formula; system; theory; remark; shortest adsorbate-surface O(ads)···Ti(surf) contact (non-bonded) [angstrom]; largest change in oxygen-hydrogen bond length on adsorption [angstrom]
acetylacetone (enol) adsorbed on TiN(111), with a full layer of F in the places of the next N; coverage 1.08 per nm², intact; r2SCAN+rVV10; an idealized termination; 3.69; -0.010